TiSi2O6 [C2]
functional: SevenNet-0 (machine-learned potential)
enthalpy of mixing ΔH_mix from the P3221 end members SiO2 and TiO2: -0.323 meV/atom